formula  space group  case  theory  remark  result
amorphous In-Zn-O with In:Zn = 1:3  -  Zn atom (bonded to 4 O; 3.48 Å from the defect) at an O vacancy holding one H (charge -1; as H on metal; the missing O was bonded to 1 In and 3 Zn; nearest metals In at 1.4 Å, Zn at 1.8 Å, Zn at 2.1 Å, Zn at 2.7 Å and Zn at 3.3 Å)  HSE06 on r²SCAN geometries  such values missed their lab check; a learned potential made the glass; it may ionize in a larger cell; metals trap two of the electrons, and in HSE06 such forms are almost never as stable as charge +1; the sign means little, as η is near 1  ⁶⁷Zn NMR quadrupolar coupling parameter C_Q -29.1 MHz
the reaction Ni(CH2CHCH2)(Cp)* + H* → Ni(CH2CHCH2)* + CpH* on Ni(111)  -  -  harmonic transition-state theory on RPBE//rev-vdW-DF2  the path may rise further; a lower path, on which other bonds change too, may exist; only an estimate, as no saddle converged  log10 of the forward rate constant in site⁻¹ s⁻¹ at 200 °C and unit coverages 6.9; log10 of the forward rate constant in site⁻¹ s⁻¹ at 300 °C and unit coverages 7.8; log10 of the forward rate constant in site⁻¹ s⁻¹ at 400 °C and unit coverages 8.4; base-10 logarithm of the per-site reverse rate constant in s⁻¹ at 300 °C and unit coverages 2.0
2H-AlN  -  Re at the Al position (ReAl), charge state q = 0  GGA-PBEsol  -  Re–N distance to the 3 nearest N neighbors 1.99 angstrom; harmonic rhenium–nitrogen stretch constant for the 3 closest nitrogen atoms 17.7 eV/Å²; Re–N distance (4th nearest N atom) 2.22 angstrom; spring constant along the line from rhenium to the 4th closest nitrogen atom 5.7 eV/Å²
C54 TiSi2  -  Ti antisite on the Si site (TiSi)  r²SCAN  not checked against measurements  lowest eigenvalue of the elastic dipole tensor (positive for lattice expansion) 1.1 eV; middle principal value of the elastic dipole tensor Pij (positive = expands the crystal) 4.4 eV; elastic dipole tensor, max. principal value (> 0 for expansion) 12.8 eV
CoSi2  Fm-3m  free-standing 1.23 nm thick (111) film, 12 atomic layers, both faces Si-terminated and cut 0.77 Å above the next Co layer, with 8.2 H atoms/nm² adsorbed in an ordered layer on the top face, 300 K, current along [10-1]  RPBE on rescaled r²SCAN geometries  not checked against measurements  ballistic conductance per unit width 11.2 G₀/nm; ballistic conductance per unit cross-sectional area 0.700 ×10¹⁵ S/m²; area-normalized ballistic conductance relative to bulk 0.893; conductivity normalised by its bulk value at the same constant τ 0.682; G_bal/G_bal,clean along the same crystal direction 0.838
4H-SiC  P63mc  F on C's site next to a vacancy of C, 4H polytype, charge -1, on the C site with 4 Si at 1.89 Å, atom: Si with 2 C at 2.19 to 2.20 Å, 3 Si at 2.31 to 2.44 Å and 1 F at 2.58 Å, 1.0 Å from the defect  r²SCAN ΔSCF  such values missed their lab check; the frozen core may make Si's shifts 10 to 20% too large  ΔEB(Si 2p) relative to the same site in the perfect lattice -1.48 eV; ΔEB(Si 2p) relative to the perfect-crystal Si site average -1.46 eV; Si 2p BE shift due to initial-state effects, relative to the same lattice site in the pristine bulk -0.85 eV; core-hole screening component of the silicon 2p XPS chemical shift vs. the same crystallographic site in the defect-free crystal -0.63 eV
Ti(OMe)4 adsorbed on amorphous HfO2 with 6.7 OH per nm²  -  undissociated, 0.84 molecules/nm²  r²SCAN+rVV10  one small patch, and a learned potential made the glass; a bond of the surface opens  deformation energy of the substrate 2.73 eV; molecular deformation energy on adsorption 1.90 eV; interaction term of the adsorption energy, with adsorbate and surface in their deformed geometries -7.21 eV; nonlocal correlation contribution to the adsorption energy (dispersion) -0.89 eV
gaseous SiMe3(vinyl)  -  name: vinyltrimethylsilane  ωB97X-D3(BJ)  -  smallest silicon–carbon internuclear separation (central atom to ligand) 1.869 angstrom; longest Si–C distance from the central atom to a ligand 1.874 angstrom; smallest C–Si–C bond angle 109 degrees; maximum C-Si-C angle 110 degrees
gas-phase silylation Pt(MeCp)(CH3)3 + SiH4 → Pt(MeCp)(SiH3)(CH3)2 + CH4  -  -  ωB97X-D3(BJ)  -  Pt–C bond distance (reacting bond, first reactant) 2.05 angstrom; MBO of the reacting Pt–C bond in reactant 1 0.95; Hirshfeld partial charge on the Pt atom of the first reactant 0.49 e; d(H–Si) of the reacting bond in the second reactant 1.48 angstrom; H–Si Mayer bond order in the second reactant (reacting bond) 0.96
single K atom on free-standing ML 1T-HfSe2 with a top-bottom Se vacancy pair at the shortest possible separation  -  -  r²SCAN+rVV10  not checked against measurements; the empty opening is metastable  activation energy for penetration of the sheet from the site where it lands 2.34 eV
beta-Si3N4  P63/m  Hf on Si's site next to Mg on Si's site, charge -2, C1 but nearly Cs symmetry, local vibrational mode: the 4th highest of 4, mostly of atoms other than the defect's Mg, in a phonon gap  r²SCAN  its lab check passed, but had no case like this; may lie within the host's longitudinal optical band  harmonic wavenumber ν̃ 777 cm-1; harmonic vibrational wavenumber after ²⁴Mg → ²⁶Mg substitution of the defect Mg atom 775 cm-1; harmonic vibrational frequency with one ¹⁴N atom 1.93 Å from the defect's Mg replaced by ¹⁵N 760 cm-1
cleavage of bromine from surface-bound CH3Br, with CH3 and Br both staying adsorbed, on Mo3Si(110) terminated by silicon  -  -  harmonic transition-state theory on rev-vdW-DF2  this method missed its lab check on barriers  lg(k_fwd/s⁻¹) at 200 °C 4.0; lg(k_fwd/s⁻¹) at 300 °C 5.6; lg(k_fwd/s⁻¹) at 400 °C 6.7; base-10 logarithm of the per-site reverse rate constant in s⁻¹ at 300 °C and unit coverages -5.9; reactive sticking coefficient at 300 °C (log10) -4.8
gas-phase dissociation MoCl4(PMe3)⁻ → MoCl3(PMe3)⁻ + Cl  -  -  ωB97M-V//ωB97X-D3(BJ)  not checked against measurements  fragmentation energy at 0 K 3.87 eV
beryllium–barium neutral-atom pair in isolation  -  most stable electronic state found within the spin-unrestricted approach  scalar-relativistic r²SCAN  -  number of spin-up minus spin-down electrons with the atoms 0.125 Å apart 2; number of spin-up minus spin-down electrons with the atoms 0.15 Å apart 2; number of spin-up minus spin-down electrons with the atoms 0.2 Å apart 0.00; number of spin-up minus spin-down electrons with the atoms 0.25 Å apart 0.00; number of spin-up minus spin-down electrons with the atoms 0.3 Å apart 2; number of spin-up minus spin-down electrons with the atoms 0.35 Å apart 2
the gas-phase dissociation Zr(NH2) → Zr + NH2  -  -  PBE0-D3(BJ)//ωB97X-D3(BJ)  not checked against measurements; a ground state's spin is unsure; an atom's spin-orbit lowering may be too small  bond dissociation energy D_0 4.01 eV
gas-phase reaction CdMe → Cd + Me  -  -  a collision-limit estimate on ωB97M-V//PBE0-D3(BJ)  not checked against measurements  log10(k∞,max/s⁻¹) at 200 °C 9.5; log10(k∞,max/s⁻¹) at 300 °C 10.5; log10(k∞,max/s⁻¹) at 400 °C 11.2
a-HfO2/a-In3GaZn2O8 interface with a nearby oxygen vacancy  -  d = 3.4 Å from interface 1 into a-HfO2, local coordination 3 × Hf, EF = EV (a-In3GaZn2O8), μ ref. O2 molecule  HISS  one site in one model; the defect moves or rebonds away from this site; not converged with the cell's size; a lower structure may be missing; not checked against measurements  ΔHf (q = +2) -1.76 eV
Mg2Ru5B4  Pbam  relaxed using the r2SCAN functional, c the shortest axis and b the longest  LAK  -  G/A (ballistic) across (001) 0.527 ×10¹⁵ S/m²; G/A (ballistic) across (100) 0.265 ×10¹⁵ S/m²; G/A (ballistic) across (010) 0.401 ×10¹⁵ S/m²; G/A (ballistic) across (110) 0.344 ×10¹⁵ S/m²; G/A (ballistic) across (101) 0.512 ×10¹⁵ S/m²; G/A (ballistic) across (011) 0.522 ×10¹⁵ S/m²
fragmentation of gaseous ZnCl(O2CH) into ZnCl and O2CH⁻ upon electron capture  -  -  B2GP-PLYP-D3(BJ)//ωB97X-D3(BJ)  not checked against measurements  thermochemical threshold at 0 K 0.92 eV
clean (0001) surface of ruthenium  -  band of the in-plane vibration of H bonded to three Ru (the lower in wavenumber of 2 such; one mode per cell) at the reacting site before the step NMe2* + H* → HNMe2 (earlier: HNMe2 dissociates at a bond to H), cell covering 1.0 square nanometres  rev-vdW-DF2  such values missed their lab check in r2SCAN+rVV10  band position (harmonic approximation) 756 cm-1
the reaction Ir(cod)Cp(g) + 35/2 H2(g) → Ir(s) + 13 CH4(g)  -  cod: 1,5-cyclooctadiene  optB88-vdW//rev-vdW-DF2  this method missed its lab check, putting depositions too far uphill  electronic reaction energy ΔEr -14.33 eV; Gibbs free energy change at 200 °C for gaseous reactants and products each at 1 bar -9.66 eV; Gibbs free energy change at 300 °C for gaseous reactants and products each at 1 bar -9.21 eV; Gibbs free energy change at 400 °C for gaseous reactants and products each at 1 bar -8.71 eV
the reaction HfNCl3* → HfNCl2* + Cl* on Hf/N-terminated HfN(100)  -  -  optB88-vdW//rev-vdW-DF2  the same calculation in rev-vdW-DF2 missed its lab check; the program warned about an electronic state  transition-state energy relative to the adsorbed reactant 0.61 eV
alpha-Al2O3  R-3c  C at the Al position paired with C at the Al position (CAl–CAl), charge -4, C1 symmetry, local vibrational mode: the 3rd highest of 5, mainly a stretch of O-C  r²SCAN  its lab check passed, but had no case like this  harmonic wavenumber ν̃ 1126 cm-1; harmonic wavenumber for ¹²C → ¹³C isotopic substitution at both C sites of the defect 1102 cm-1; ω_harm (¹⁶O→¹⁸O, one O at 1.36 Å from defect C) 1107 cm-1
polar o-ZrO2 with 6.25% of the cations replaced by Ge  -  in-plane lattice fixed to the polar phase's (111) plane at 0% biaxial strain, most stable orientation of this phase, one Zr30Ge2O64 special quasirandom structure  HSE06 on r²SCAN+rVV10 geometries  not checked against measurements  calculated bandgap energy (counting any defect levels) 5.5 eV